Simulation summary

[r2SCAN with half a core hole] amorphous Ga-Zn mixed oxide with a molar Ga-to-Zn ratio of 2:1, O atom (neighbours Ga at 1.78 Å (which has 4 O), Ga at 1.79 Å (4 O)), quenched sample no. 4, free of defects, convolved with a 1 eV broadening function, energies calibrated on the observed peak of ZnO (remark: not checked against measurements; a learned potential made the glass): peak cross-section of the O K-edge absorption (1st of 4 peaks) = 0.97 Mb, peak cross-section of the O K-edge absorption (2nd of 4 peaks) = 1.08 Mb, peak cross-section of the O K-edge absorption (3rd of 4 peaks) = 0.63 Mb, peak cross-section of the O K-edge absorption (4th of 4 peaks) = 0.52 Mb